Simulation summary

| Compound | Space group | Functional | Bulk modulus [GPa] |
|---|---|---|---|
| InBiF4 (indium bismuth fluoride) | Cmmm, no. 65 | SevenNet-l3i5 (machine-learned potential) | 13 |